Calculated properties

Compound, Case, Functional, Remark, "Core-level Ni 2p3/2 binding energy (from the Fermi level, calibrated to one measured line) [eV]"
"clean (010) face of orthorhombic NiSi (Pnma, shortest axis b)", "surface Ni atom (bonded to 4 Si, and to C of the adsorbate; level with the adsorbate-free surface's top heavy atom) beside reacted acetic acid (split into C2H3O (on Ni and Si) and OH (on Si)), surface concentration Γ = 0.89 nm⁻²", PBEsol ΔSCF on r2SCAN+rVV10 geometries, "its lab check passed, but had no case like this; the thin slab distorts; the surface is metastable, as it has a lower form; its calibration, in a metal, may not carry over; other products may be lower", 852.91